DFT results

Within LDA (VWN), ordered Sn₀.₅Ge₀.₅ [I4̄m2] (+0.5% (110) biaxial strain) is found to have a calculated band gap Eg of 0.0 eV.
Within DFT-PBE, Ga₂AlP₃ [P3m1] is found to have a bulk elastic modulus of 79 GPa.